Calculated properties

compound & symmetry & expt. & method & result \\
\hline
wurtzite CuH & - & bulk modulus 72.5 GPa (298 K, DAC XRD compression) & r2SCAN meta-GGA & first-order pressure coefficient of the electronic gap 4.2 meV/GPa; theoretical slope of E$_g$ versus the natural logarithm of volume -0.50 eV; theoretical hydrostatic deformation potential of the lowest direct gap (dE/d ln V) 1.32 eV; bulk modulus (K) 119 GPa \\
Ag$_3$TcCl$_8$ & C222, no. 21 & - & r2SCAN+rVV10 & magnetic moment 0.21 μB/atom \\